DFT results

[HSE06] interstitial hydrogen in an a-HfO2 stack contacted on both sides by TiN(001) electrodes, 3.2 Å inside the electrode from interface 1, 8.6×10¹³ per cm² (remark: one site in one model; not checked against measurements): formation energy at the electrode's Fermi level (against H2 molecules) = 2.35 eV